Computed values

bare, unpassivated (-111) surface of the monoclinic polymorph of ZrO2, Si atom (bonded to 2 H and 2 Cl, and to O of the surface) of intact adsorbed SiH2Cl2, θ = 0.75 nm⁻² by r2SCAN on r2SCAN+rVV10 geometries (remark: at best metastable, as a reacted form is lower) -> ground-state partial charge on Si from Bader analysis 2.85 e, QTAIM charge of Si in the presence of the core hole, including the hole's charge 2.22 e, increase in the adsorbate's Bader electron population with the core hole (an overestimate of the charge transfer) 0.34
clean AlN(10-10), Si atom (in C5H16NSi2; bonded to N and 3 C) of reacted SiMe3(NHSiMe3) (split into C5H16NSi2 (on Al and N) and CH3 (on Al)), θ = 0.59 nm⁻² by r2SCAN on r2SCAN+rVV10 geometries (remark: other products may be lower) -> ground-state partial charge on Si from Bader analysis 2.84 e, QTAIM charge of Si in the presence of the core hole, including the hole's charge 2.03 e, increase in the adsorbate's Bader electron population with the core hole (an overestimate of the charge transfer) 0.13
uncovered (100) face of Si0.5Ge0.5, reconstructed into asymmetric dimers with primitive (2×2) periodicity, surface Si atom (bonded to 3 Ge, and to Ru of the adsorbate; 0.4 Å below the adsorbate-free surface's top heavy atom) beside intact adsorbed RuCp2, θ = 0.82 nm⁻² by r2SCAN on r2SCAN+rVV10 geometries (remark: one random arrangement of the alloy; partly dissociated, with a bond stretched by over 18%) -> ground-state partial charge on Si from Bader analysis 0.43 e, QTAIM charge of Si in the presence of the core hole, including the hole's charge -0.45 e
SiO2(101) (α-cristobalite, single SiOH: 4.9 nm⁻²), Si atom (in C3H9ClSbSeSi; bonded to 3 C and Se) of the adsorbed product of the step O-SbCl2* + Se(SiMe3)2 → O-SbCl(Se(SiMe3))* + SiMe3Cl (earlier: SbCl3 binds at O-H and loses Cl as HCl), θ = 0.61 nm⁻² by r2SCAN on r2SCAN+rVV10 geometries (remark: the product may have lower forms) -> ground-state partial charge on Si from Bader analysis 2.67 e
4H-SiC (P63mc), C on the Si site paired with C-site F, 4H polytype, charge -1, on the C site with 4 Si at 1.88 to 1.90 Å and the Si site with 4 C at 1.89 to 1.90 Å, atom: Si with 1 F at 1.62 Å and 3 C at 1.83 to 1.86 Å, 1.6 Å from the defect by r2SCAN -> ground-state q_Bader(Si) 2.85 e, shift in the QTAIM atomic charge of Si from its value in the defect-free crystal 0.11 e
ZrB2 (P6/mmm), diffusion of interstitial Si by r2SCAN -> q_Bader(Si) at the transition state 1.31 e, transition-state silicon magnetic moment 0 μB, relaxation volume at the saddle point 23.5 Å^3, minimum Si-B distance at the transition state 1.76 angstrom, minimum Si-Zr distance at the transition state 2.23 angstrom
beta-Si3N4 (P63/m), Au on Si's site, charge -3 by r2SCAN -> net Bader charge of one silicon atom located 3.4 Å from the centre of the defect 3.08 e, net Bader charge of one silicon atom located 3.5 Å from the centre of the defect 3.07 e
silicon (100) surface in the 2×1 reconstruction with one chlorine atom bonded to each dimer atom, surface Si atom (bonded to 3 Si, and to C of the adsorbate; 1.8 Å below the adsorbate-free surface's top heavy atom) beside reacted AlHMe2 (split into CH4AlCl (with Cl from the slab, on Cl) and CH3 (on Si)), θ = 0.85 nm⁻² by r2SCAN on r2SCAN+rVV10 geometries (remark: other products may be lower) -> ground-state partial charge on Si from Bader analysis 0.94 e, QTAIM charge of Si in the presence of the core hole, including the hole's charge -0.59 e
sinoite (Si2N2O), Si-site Sc, charge -1, atom: Si with 1 O at 1.59 Å and 3 N at 1.73 Å, 3.2 Å from the defect by r2SCAN -> ground-state q_Bader(Si) 3.11 e, shift in the QTAIM atomic charge of Si from its value in the defect-free crystal -0.02 e
bare Cu(111), Si atom (bonded to 3 O and C) of intact adsorbed SiPh(OMe)3, coverage 0.67 per nm² by r2SCAN on r2SCAN+rVV10 geometries -> ground-state partial charge on Si from Bader analysis 3.10 e, QTAIM charge of Si in the presence of the core hole, including the hole's charge 2.93 e, increase in the adsorbate's Bader electron population with the core hole (an overestimate of the charge transfer) 0.56
an extra Si atom in amorphous ZrB2, relaxed from the largest voids, mean over sites by r2SCAN (remark: a learned potential made the glass) -> Bader charge of Si at the transition state of the easiest hop 0.27 e, volume enclosed by the zero-flux surfaces around Si at the lowest-barrier hop's saddle point 14.3 Å^3, Si magnetic moment at the saddle point of the easiest hop 0 μB, d_min(Si–X), X = any atom, at the lowest-energy-barrier saddle point 1.95 angstrom
SH/H-terminated Ge(100)-(2×1) (one of each per dimer, all SH on the same side of the dimer row), Si atom (in SiH3; bonded to 3 H, and to S of the surface) of the adsorbed product of the step S-H* + SiH3(NiPr2) → S-SiH3* + HNiPr2, θ = 0.78 nm⁻² by r2SCAN on r2SCAN+rVV10 geometries (remark: the product may have lower forms) -> ground-state partial charge on Si from Bader analysis 2.58 e, QTAIM charge of Si in the presence of the core hole, including the hole's charge 1.53 e, increase in the adsorbate's Bader electron population with the core hole (an overestimate of the charge transfer) 0.80
(2×2)-O_hcp/Ru(0001) at θ_O = 0.25, Si atom (bonded to 3 O and C) of intact adsorbed (3-aminopropyl)triethoxysilane, θ = 0.57 nm⁻² by r2SCAN on r2SCAN+rVV10 geometries -> ground-state partial charge on Si from Bader analysis 3.07 e, QTAIM charge of Si in the presence of the core hole, including the hole's charge 2.86 e, increase in the adsorbate's Bader electron population with the core hole (an overestimate of the charge transfer) 0.34
bare, unpassivated (001) surface of the monoclinic polymorph of HfO2, Si atom (in H5Si2; bonded to 3 H and Si) of reacted Si2H6 (split into H5Si2 (on Hf and O) and H (on Hf)), θ = 0.95 nm⁻² by r2SCAN on r2SCAN+rVV10 geometries (remark: the surface is metastable, as it has a lower form; other products may be lower) -> ground-state partial charge on Si from Bader analysis 2.31 e, QTAIM charge of Si in the presence of the core hole, including the hole's charge 0.84 e, increase in the adsorbate's Bader electron population with the core hole (an overestimate of the charge transfer) 0.16
bare GaAs(110), Si atom (in Cl3Si; bonded to 3 Cl, and to Ga of the surface) of the adsorbed product of the step Si2Cl6 → SiCl3* + SiCl3* (SiCl3 = trichlorosilyl), coverage 0.74 per nm² by r2SCAN on r2SCAN+rVV10 geometries (remark: the product may have lower forms) -> ground-state partial charge on Si from Bader analysis 1.93 e, QTAIM charge of Si in the presence of the core hole, including the hole's charge 1.42 e, increase in the adsorbate's Bader electron population with the core hole (an overestimate of the charge transfer) 0.49
TiSi (Pnma), FeB structure type, lattice setting b < c < a by r2SCAN -> q_Bader(Si) on the Si site with 2 Si and 7 Ti nearest neighbours -1.22 e, Ti Bader charge in its TiSi_7 coordination unit 1.22 e